{"compound": "Si(111), with one OH on each top Si atom", "system": "reaction O-H* + SiH3(NiPr2) → O-SiH3* + HNiPr2 (first ligand exchange), 1.15 nm² cell", "method": "r²SCAN+rVV10", "net change over the step in the simulation cell's out-of-plane dipole (positive outwards, initial surface to final surface, any gas-phase product removed) [e Å]": -0.04}
{"compound": "(001)-oriented SnF4 surface", "system": "reaction Sn* + 4 F* + 2 CH3SH(g) → Sn vacancy + SnF2(SCH3)2(g) + 2 HF(g) at a top Sn atom (originally bonded to 6 F), 1.65 nm² cell", "method": "RPBE//r²SCAN+rVV10", "remark": "r2SCAN+rVV10 missed its lab check on which materials etch", "total reaction energy per atom removed [eV]": 1.02}
{"compound": "α-quartz SiO2", "system": "pair made of B on the Si site and P on the Si site, net spin 1 μB at charge -1 and 0 μB at charge -2, in a metastable form at charge -2", "method": "DFT-r2SCAN", "remark": "one charge is never the lowest (negative U); the pair isn't bound at some charges; this method missed its lab check", "(-/2-) defect level above the top of the valence band [eV]": 5.52, "(-/2-) defect level below the bottom of the conduction band [eV]": 1.09}
{"compound": "monoclinic HfO2", "system": "pair made of W on the Hf site and interstitial H, net spin 2 μB at charge +1 and 1 μB at charge 0, in a metastable form at charge +1", "method": "DD-r²SCAN", "remark": "the carrier changes its orbital on the way; one vibration describes it poorly; the carrier moves to other atoms on the way, and a lower barrier may exist; from an extrapolated curve; such barriers missed their lab check, and real ones can be far lower", "electron capture barrier Eb (classical, CCD, initial charge state q = +1) [eV]": 0.00}
{"compound": "NiSi", "space_group": "Pnma, no. 62", "system": "randomly distributed Al_Si substitutional defects, 3.1 per 100 lattice sites, or 6% of the Si sites", "method": "DFT-PBEsol", "typical Al–Al NN distance [Å]": 4.53, "typical dNN(Al→Si) [Å]": 2.67, "typical dNN(Al→Ni) [Å]": 2.36, "typical Si–Si NN distance [Å]": 2.64, "typical dNN(Si→Ni) [Å]": 2.27, "typical Ni–Ni NN distance [Å]": 2.64}
{"compound": "amorphous GaZnO_x (Ga/Zn = 1/5)", "system": "O atom (bonded to 1 Ga and 2 Zn; 2.86 Å from the defect) at an O vacancy (charge 0; the missing O was bonded to 1 Ga and 2 Zn; nearest metals Ga at 1.5 Å, Zn at 1.5 Å, Zn at 2.2 Å, Zn at 3.2 Å and Zn at 3.6 Å)", "method": "DFT-r2SCAN", "remark": "such values missed their lab check; a learned potential made the glass", "¹⁷O quadrupolar coupling constant C_Q [MHz]": 4.48, "electric field gradient asymmetry parameter": 0.28}
{"compound": "amorphous Ga-Zn oxide (Ga:Zn = 1:2)", "system": "O atom (bonded to 2 Ga and 2 Zn at 1.85 to 2.25 Å), defect-free, quenched sample 6", "method": "r²SCAN with semicore states", "remark": "such values missed their lab check; a learned potential made the glass", "¹⁷O quadrupolar coupling constant C_Q [MHz]": -2.59}
{"compound": "amorphous In-Ga-Zn oxide (In:Ga:Zn = 2:1:2)", "system": "O atom (bonded to 2 In and 1 Ga; to 2 In and 2 Ga without the defect; 2.58 Å from the defect) at an O vacancy with one H 3.2 Å away (charge -1; as H on metal; the missing O was bonded to 1 In, 1 Ga and 2 Zn; the metals nearest to the vacant site are Ga at 1.5 Å, In at 1.9 Å, Zn at 2.2 Å, In at 3.0 Å and In at 3.6 Å)", "method": "DFT-r2SCAN", "remark": "not checked against measurements; a learned potential made the glass; metals trap two of the electrons, and in HSE06 such forms are almost never as stable as charge +1; without the cell's charged background, about 0.2 eV higher per unit of positive charge; with the core hole its sign may differ", "O 1s binding energy shift in the initial-state approximation, relative to the O mean in the pristine film [eV]": -0.42, "initial-state O 1s core-level binding energy shift relative to the same atom in the defect-free structure [eV]": -0.33}
{"compound": "CdS", "space_group": "P63mc", "system": "wurtzite structure, in shear on (0001) along [1-100], other stresses relaxed", "method": "HSE06 on r²SCAN geometries", "remark": "on a coarse k-mesh that may miss the band edges", "Eg at σ_max(r2SCAN) [eV]": 1.73}
{"compound": "amorphous InZnO_x (In/Zn = 1/1)", "system": "defect-free", "method": "r²SCAN with semicore states", "remark": "such values missed their lab check; a learned potential made the glass", "maximum mean magnitude of the ⁶⁷Zn nuclear quadrupole coupling constant C_Q over 7 quenched samples [MHz]": 23.0, "1σ scatter of the mean quadrupole coupling constant magnitude C_Q of ⁶⁷Zn over 7 quenched samples [MHz]": 1.3}
{"compound": "unmodified tantalum (110)", "system": "ordered monolayer of the phosphonic acid C11H26NO3P (R-PO(OH)2 → RPO3H* + ½ H2, R = 11-aminoundecyl), 5.21 molecules per nm², 2 per cell", "method": "r²SCAN+rVV10 on rev-vdW-DF2 geometries", "remark": "this kind of calculation missed its lab check; such changes were mostly too negative", "work function shift ΔΦ on coating [eV]": -3.31}
{"compound": "4H-SiC", "space_group": "P63mc, no. 186", "system": "pair made of C on the Si site and Mg on the Si site, on the hexagonal site of Si and the quasi-cubic site of Si, net spin 3 μB at charge +1 and 2 μB at charge 0", "method": "DFT-r2SCAN", "remark": "the spin is unsure; such barriers missed their lab check, and real ones can be far lower", "classical activation energy for hole capture at charge 0, from the CC diagram [eV]": 0.04, "Marcus barrier height for hole trapping at the defect with charge 0 [eV]": 0.04}
{"compound": "initially adsorbate-free Al(110) slab with O added at an areal density of 6.7 nm⁻²", "system": "recoil ejection of O from the surface, kick along the outward normal to the O atom, which has 2 O-Al bonds to the surface and is outermost, 0.90 nm² cell at 0 K", "method": "r²SCAN molecular dynamics", "remark": "this method missed its lab check on differences between elements' cohesive energies", "threshold energy for recoil ejection [eV]": 10.3, "ratio of the recoil energy threshold to the removal energy with atoms held fixed": 1.19}
{"compound": "N diffusion along the Cu(111)/β-Si3N4(0001) coincidence interface", "system": "matched at 9:1 surface cells, rotated by 0°, Si3N4 strained by -0.3% and -0.3%", "method": "DFT-PBEsol", "remark": "the same calculation in r2SCAN missed its lab check; an idealized interface", "solute segregation energy from the preferred site in bulk copper (negative for binding) [eV]": -1.73}
{"compound": "CH3 adsorbed on Mo(110) precovered with 8.9 Cl per nm²", "system": "1.12 nm² cell", "method": "r²SCAN+rVV10//rev-vdW-DF2", "remark": "the same calculation in rev-vdW-DF2 missed its lab check on clean surfaces; the layer rearranges into a higher form than its reference, and a lower one may exist", "binding energy to the surface (negative if bound) [eV]": -1.06, "change in adsorption energy relative to the clean surface (positive = weaker binding) [eV]": 1.59}
{"compound": "(1-100) GaN capped with SiO2", "system": "N atom (bonded to 4 Ga at 1.95 to 1.97 Å; 3.2 Å from the defect's centre; 3.5 Å into the GaN from the interface) at an N vacancy (charge 0; spin moment 1 μB; 4.4 Å into the GaN from the interface) in a stack", "method": "PBEsol ΔSCF on HSE06 geometries", "remark": "atoms' shifts narrowly missed their lab check; one small model of the interface; the mean of any spin-split line", "N 1s BE shift (reference: mean line position inside defect-free GaN) [eV]": -0.09}